formula & symmetry & system & theory & result \\
\hline
orthorhombic Mg₂La₃Au₃Sn & No. 38 & Ga_Mg center, 1-in-8 replacement & r2SCAN & lattice constant a 4.337 Å; lattice constant b 13.26 Å; lattice constant c 7.874 Å; mean distance from the doped site to its 12 nearest neighbours 3.240 Å; change in volume per atom -0.710 % \\
Hf3Nb2Mo3C4 & P3m1 & W substituting for Mo (site 2 of 3), 1 in 12 & r2SCAN & lattice constant a 3.131 Å; lattice constant c 19.96 Å; mean distance from the doped site to its 6 nearest neighbours 2.198 Å; change in volume per atom 0.018 % \\